formula; system; method; remark; IR intensity per cell from the dynamic dipole normal to the surface [km/mol]
β-Si3N4(0001) with surface densities of 6.0 nm⁻² for NH2 and 6.0 nm⁻² for NH; "band of the Si-N stretch of NH2 bonded to Ru and Si (mixed with the motion of the slab's own bonds; one mode per cell) at the reacting site after the step Ru(dmbd)(CO)3 → Ru(dmbd)(CO)2* + CO (dmbd = 2,3-dimethylbutadiene), A_cell = 1.5 nm²"; rev-vdW-DF2; "not checked against measurements; the product may have lower forms"; 40